Within r2SCAN+rVV10, TaMo5Mn2Ru4 (I4mm) (remark: doubtful: it includes the strain energy of another functional's geometry) is found to have a ΔE_mix vs. P4/mmm Ta3MnRu2 and P4/mmm Mo3MnRu2 of 108.6 meV atom⁻¹.